Computed values

crystal  symmetry  system  theory  result
rhombohedral ordered LaP$_{0.5}$As$_{0.5}$  R-3m, no. 166  -  MVS  theoretical minimum vertical band gap 0.575 eV
trigonal InSiO$_{3}$  P-31m, no. 162  (11-20) facet, 9.5 Å film  HSE06  theoretical minimum vertical band gap 3.784 eV
monoclinic ordered MoS$_{1.5}$Te$_{0.5}$  P2/m, no. 10  two-dimensional crystal, 1 layer  N12-SX  theoretical minimum vertical band gap 2.086 eV
trigonal HgSbP  P3m1, no. 156  (11-20) facet, 9.6 Å film  N12-SX  theoretical minimum vertical band gap 0.524 eV
FrNa2AsS4  I-42m  -  SCAN+rVV10  theoretical minimum vertical band gap 2.494 eV
monoclinic ordered Cd$_{0.2}$Hg$_{0.8}$S  Cm, no. 8  (010) facet, 4.2 Å film  HSE06  theoretical minimum vertical band gap 2.192 eV
Na2ZrCl6  R-3  -  HSE06+D3(BJ)  theoretical minimum vertical band gap 4.953 eV; hole effective mass (harmonic mean over directions) 1.207 m₀
rhombohedral potassium tribromide  R-3m, no. 166  -  LAK  theoretical minimum vertical band gap 2.876 eV